Simulation summary

Crystal, Method, Bond dissociation energy at 298 K (as an enthalpy) [kJ/mol], Reaction free energy at 298 K and 1 bar [kJ/mol], Reaction free energy at 500 K and 1 bar [kJ/mol], Reaction free energy at 700 K and 1 bar [kJ/mol]
gas-phase reaction TaOCl3 → TaOCl2 + Cl, ωB97M-V//PBE0-D3(BJ), 466.8, 423, 394, 366